- cubic RbK2P (Pm-3m): SevenNet-l3i5 (machine-learned potential) Voigt–Reuss–Hill shear modulus 4.09 GPa, Young's modulus E in the Hill approximation 10.72 GPa, highest zone-center phonon frequency of the computed cell 222.4 cm-1, energy relative to the Fm-3m ordering 87.23 meV/atom, Voigt-Reuss-Hill Poisson ratio ν_VRH 0.309, longitudinal sound speed in the polycrystalline material 2.724 km s⁻¹
- tetragonal NbIrCuAl (P42/mmc): PET-OMat-S (machine-learned potential) Voigt–Reuss–Hill shear modulus 47.02 GPa, Young's modulus E in the Hill approximation 130.2 GPa, elastic modulus C11 310.9 GPa, elastic modulus C12 75.43 GPa, elastic modulus C13 170.9 GPa, elastic modulus C33 239.6 GPa
- tetragonal BeCP2 (I-42d): DFT-r2SCAN Voigt–Reuss–Hill shear modulus 19.72 GPa, Young's modulus E in the Hill approximation 51.57 GPa, elastic modulus C11 48.72 GPa, elastic modulus C12 22.12 GPa, elastic modulus C13 45.68 GPa
- tetragonal Be2SnPbAs4 (I-4): PET-OMAD-S (machine-learned potential) Voigt–Reuss–Hill shear modulus 32.42 GPa, Young's modulus E in the Hill approximation 82.57 GPa, elastic modulus C11 89.74 GPa, elastic modulus C12 46.96 GPa, elastic modulus C13 45.92 GPa, elastic modulus C33 89.80 GPa
- monoclinic Cs2PuO2Br4 (C2/m): SevenNet-0 (machine-learned potential) Voigt–Reuss–Hill shear modulus 1.91 GPa, Young's modulus E in the Hill approximation 5.23 GPa, Voigt-Reuss-Hill Poisson ratio ν_VRH 0.372, longitudinal sound speed in the polycrystalline material 1.444 km s⁻¹, speed of sound (shear waves, polycrystal) 0.652 km s⁻¹, Debye temperature Θ_D from the average sound velocity 66.65 K
- NbZnCd2In3 (C2/m): MACE-MPA-0 (machine-learned potential) Voigt–Reuss–Hill shear modulus 36.33 GPa, Young's modulus E in the Hill approximation 93.33 GPa, Voigt-Reuss-Hill Poisson ratio ν_VRH 0.284, longitudinal sound speed in the polycrystalline material 3.970 km s⁻¹, speed of sound (shear waves, polycrystal) 2.178 km s⁻¹, Debye temperature Θ_D from the average sound velocity 255.9 K
- cubic CrPt12 (Im-3): SevenNet-l3i5 (machine-learned potential) (remark: not the ground state) Voigt–Reuss–Hill shear modulus 70.41 GPa, Young's modulus E in the Hill approximation 188.0 GPa, elastic modulus C11 291.2 GPa, elastic modulus C12 139.0 GPa, elastic modulus C44 66.86 GPa, Voigt-Reuss-Hill Poisson ratio ν_VRH 0.335
- tetragonal KSrP (P4/nmm): PET-OMAD-S+D3(BJ) (machine-learned potential) Voigt–Reuss–Hill shear modulus 7.44 GPa, Young's modulus E in the Hill approximation 20.03 GPa, elastic modulus C11 39.51 GPa, elastic modulus C12 5.04 GPa, elastic modulus C13 17.61 GPa, elastic modulus C33 37.63 GPa
- monoclinic Ga4SeS3 (C2/m), C2/m-ordered, unlike-pair fraction 50%: MACE-MPA-0+D3(BJ) (machine-learned potential) Voigt–Reuss–Hill shear modulus 22.66 GPa, Young's modulus E in the Hill approximation 56.56 GPa, highest zone-center phonon frequency of the computed cell 342.5 cm-1, energy relative to the Cm ordering -3.260 meV/atom, Voigt-Reuss-Hill Poisson ratio ν_VRH 0.248
- monoclinic Hg2Zn2Se3Te (C2): PET-OMAD-S (machine-learned potential) Voigt–Reuss–Hill shear modulus 18.85 GPa, Young's modulus E in the Hill approximation 50.51 GPa, Voigt-Reuss-Hill Poisson ratio ν_VRH 0.340, longitudinal sound speed in the polycrystalline material 3.335 km s⁻¹, speed of sound (shear waves, polycrystal) 1.643 km s⁻¹, Debye temperature Θ_D from the average sound velocity 183.9 K
- CaZnOS (P63mc): PBEsol+D3(BJ) Voigt–Reuss–Hill shear modulus 40.22 GPa, Young's modulus E in the Hill approximation 104.8 GPa, elastic modulus C11 153.3 GPa, elastic modulus C12 71.28 GPa, elastic modulus C13 61.58 GPa
- hexagonal CoNiAg2 (P-6m2): MACE-MPA-0 (machine-learned potential) Voigt–Reuss–Hill shear modulus 45.68 GPa, Young's modulus E in the Hill approximation 122.2 GPa, elastic modulus C11 218.1 GPa, elastic modulus C12 125.0 GPa, elastic modulus C13 65.57 GPa, elastic modulus C33 194.0 GPa
- trigonal RhNiAl (P3m1): PET-OMat-S (machine-learned potential) Voigt–Reuss–Hill shear modulus 77.97 GPa, Young's modulus E in the Hill approximation 202.2 GPa, elastic modulus C11 265.0 GPa, elastic modulus C12 115.6 GPa, elastic modulus C13 99.29 GPa, elastic modulus C33 336.7 GPa
- rhombohedral Co2NiAl5 (R-3m): MEAM (force field) Voigt–Reuss–Hill shear modulus 40.72 GPa, Young's modulus E in the Hill approximation 109.2 GPa, elastic modulus C11 174.2 GPa, elastic modulus C12 82.68 GPa, elastic modulus C13 92.11 GPa, elastic modulus C33 148.1 GPa
- rhombohedral Ti3MoCu3 (R3m): SevenNet-0 (machine-learned potential) (remark: doubtful: it relaxed to a cell whose proportions differ from the given one's by over 8%) Voigt–Reuss–Hill shear modulus 16.03 GPa, Young's modulus E in the Hill approximation 46.19 GPa, elastic modulus C11 160.9 GPa, elastic modulus C12 102.8 GPa, elastic modulus C13 114.7 GPa, elastic modulus C33 195.1 GPa
- Co2PtCu2 (R-3m): SevenNet-0 (machine-learned potential) Voigt–Reuss–Hill shear modulus 54.08 GPa, Young's modulus E in the Hill approximation 148.0 GPa, elastic modulus C11 300.2 GPa, elastic modulus C12 158.9 GPa, elastic modulus C13 120.2 GPa, elastic modulus C33 290.0 GPa
- Ni2Ge3 (C2/c): PET-OMat-S (machine-learned potential) Voigt–Reuss–Hill shear modulus 31.36 GPa, Young's modulus E in the Hill approximation 85.39 GPa, Voigt-Reuss-Hill Poisson ratio ν_VRH 0.361, longitudinal sound speed in the polycrystalline material 4.526 km s⁻¹, speed of sound (shear waves, polycrystal) 2.109 km s⁻¹, Debye temperature Θ_D from the average sound velocity 281.8 K
- triclinic Li4MnVP3O12 (P1): DFT-PBEsol Voigt–Reuss–Hill shear modulus 39.47 GPa, Young's modulus E in the Hill approximation 102.7 GPa, largest local magnetic moment (spin contribution) 4.238 Bohr magnetons, Voigt-Reuss-Hill Poisson ratio ν_VRH 0.301, longitudinal sound speed in the polycrystalline material 6.822 km s⁻¹, speed of sound (shear waves, polycrystal) 3.639 km s⁻¹
- tetragonal Cs2RhCl5 (P4/mmm): SevenNet-0 (machine-learned potential) Voigt–Reuss–Hill shear modulus 5.56 GPa, Young's modulus E in the Hill approximation 14.37 GPa, elastic modulus C11 16.48 GPa, elastic modulus C12 3.11 GPa, elastic modulus C13 7.83 GPa, elastic modulus C33 49.99 GPa
- tetragonal ZrMnPd6 (P4/mmm), using the TaMnPd6 cell parameters: MACE-MPA-0 (machine-learned potential) Voigt–Reuss–Hill shear modulus 77.81 GPa, Young's modulus E in the Hill approximation 204.3 GPa, elastic modulus C11 300.9 GPa, elastic modulus C12 92.38 GPa, elastic modulus C13 148.5 GPa, elastic modulus C33 254.3 GPa
- tetragonal VIr4Co3 (I4/mmm): PET-OMat-S (machine-learned potential) Voigt–Reuss–Hill shear modulus 155.7 GPa, Young's modulus E in the Hill approximation 383.1 GPa, elastic modulus C11 377.2 GPa, elastic modulus C12 151.1 GPa, elastic modulus C13 174.3 GPa, elastic modulus C33 380.1 GPa
- Sb2AlP2As (I4/mmm): BEEF-vdW Voigt–Reuss–Hill shear modulus 47.61 GPa, Young's modulus E in the Hill approximation 117.2 GPa, elastic modulus C11 141.9 GPa, elastic modulus C12 65.44 GPa, elastic modulus C13 13.17 GPa, elastic modulus C33 185.4 GPa
- monoclinic InAl3N3Sb (Cm): PET-OMat-S (machine-learned potential) Voigt–Reuss–Hill shear modulus 33.36 GPa, Young's modulus E in the Hill approximation 86.98 GPa, Voigt-Reuss-Hill Poisson ratio ν_VRH 0.304, longitudinal sound speed in the polycrystalline material 5.044 km s⁻¹, speed of sound (shear waves, polycrystal) 2.678 km s⁻¹, Debye temperature Θ_D from the average sound velocity 353.3 K
- zinc-blende SrO (F-43m): rigid-ion Morse (force field) Voigt–Reuss–Hill shear modulus 5.30 GPa, Young's modulus E in the Hill approximation 15.35 GPa, energy relative to the rock-salt phase 288.6 meV/atom, Voigt-Reuss-Hill Poisson ratio ν_VRH 0.447, longitudinal sound speed in the polycrystalline material 3.863 km s⁻¹, speed of sound (shear waves, polycrystal) 1.196 km s⁻¹ [measured: SrO (Fm-3m): shear modulus = 58.1 GPa (298 K), Poisson's ratio = 0.21, longitudinal speed of sound = 5.761 km/s (240 K, Hill average of single-crystal elastic constants); SrO (cubic, Fm-3m): Young's modulus = 143 GPa (293 K, polycrystal average from single-crystal data); SrO (rock salt, Fm-3m): transverse speed of sound = 3.435 km/s (single crystal, 298 K, Hill average from single-crystal constants, ultrasonic pulse)]
- tetragonal MgZn4S3Se2 (I-4m2), using the CdZn4S3Se2 cell parameters: PET-MAD-S 1.6 (machine-learned potential) Voigt–Reuss–Hill shear modulus 28.24 GPa, Young's modulus E in the Hill approximation 73.29 GPa, elastic modulus C11 107.4 GPa, elastic modulus C12 24.48 GPa, elastic modulus C13 48.20 GPa, elastic modulus C33 86.57 GPa
- monoclinic BaSrSn2Se4 (P2/m): DFT-PBEsol Voigt–Reuss–Hill shear modulus 25.24 GPa, Young's modulus E in the Hill approximation 64.45 GPa, Voigt-Reuss-Hill Poisson ratio ν_VRH 0.277, longitudinal sound speed in the polycrystalline material 3.881 km s⁻¹, speed of sound (shear waves, polycrystal) 2.156 km s⁻¹
- tetragonal TiGeO4 (I-4): DFT-PBEsol Voigt–Reuss–Hill shear modulus 9.43 GPa, Young's modulus E in the Hill approximation 21.78 GPa, elastic modulus C11 33.48 GPa, elastic modulus C12 -13.80 GPa, elastic modulus C13 6.19 GPa
- TaMoCo5Pt (P4/mmm): MACE-MPA-0 (machine-learned potential) Voigt–Reuss–Hill shear modulus 128.8 GPa, Young's modulus E in the Hill approximation 329.4 GPa, elastic modulus C11 393.1 GPa, elastic modulus C12 187.6 GPa, elastic modulus C13 181.6 GPa, elastic modulus C33 351.0 GPa
- ThOI2 (R3m): SevenNet-l3i5+D3(BJ) (machine-learned potential) Voigt–Reuss–Hill shear modulus 17.08 GPa, Young's modulus E in the Hill approximation 45.49 GPa, elastic modulus C11 138.6 GPa, elastic modulus C12 79.73 GPa, elastic modulus C13 10.84 GPa, elastic modulus C33 38.58 GPa
- trigonal FrKNaSb (P-3m1): PET-MAD-S 1.6 (machine-learned potential) Voigt–Reuss–Hill shear modulus 9.40 GPa, Young's modulus E in the Hill approximation 21.93 GPa, elastic modulus C11 25.62 GPa, elastic modulus C12 6.55 GPa, elastic modulus C13 1.54 GPa, elastic modulus C33 28.10 GPa
- monoclinic K2TeBr4I2 (C2/m): PET-MAD-S 1.6+D3(BJ) (machine-learned potential) Voigt–Reuss–Hill shear modulus 4.92 GPa, Young's modulus E in the Hill approximation 13.25 GPa, Voigt-Reuss-Hill Poisson ratio ν_VRH 0.345, longitudinal sound speed in the polycrystalline material 2.290 km s⁻¹, speed of sound (shear waves, polycrystal) 1.113 km s⁻¹, Debye temperature Θ_D from the average sound velocity 112.6 K
- rhombohedral Sc4RuCo2Zn (R-3m): MACE-MPA-0 (machine-learned potential) Voigt–Reuss–Hill shear modulus 51.65 GPa, Young's modulus E in the Hill approximation 133.7 GPa, elastic modulus C11 171.5 GPa, elastic modulus C12 80.40 GPa, elastic modulus C13 74.47 GPa, elastic modulus C33 173.0 GPa